r²SCAN run on Ba1 Cl2 Cu2 O6 Te2 (#4) finished: elastic modulus c44 = 41.1 GPa, elastic modulus c55 = 17.0 GPa, elastic modulus c66 = 17.1 GPa, elastic modulus c15 = 1.9 GPa, elastic modulus c25 = -0.1 GPa, elastic modulus c35 = -1.2 GPa
r2SCAN+rVV10 run on Au2SnBi (R3m) finished: interband contribution to ε_2 at 3 eV = 8.4, interband contribution to ε_2 at 5 eV = 4.5
r²SCAN run on α-KAlH4 finished: K 3p PDOS per atom integrated over occupied states = 6.0, occupied K 3p band centre relative to the VBM = -11.66 eV, Al 3p PDOS per atom integrated over occupied states = 1.9, occupied Al 3p band centre relative to the VBM = -0.76 eV, H 1s PDOS per atom integrated over occupied states = 1.3, occupied H 1s band centre relative to the VBM = -1.19 eV
r²SCAN run on Cu1 N1 Ni2 Pd1 (#123) finished: Ni local moment = 0.40 μ_B, Pd local moment = 0.16 μ_B, N local moment = 0.04 μ_B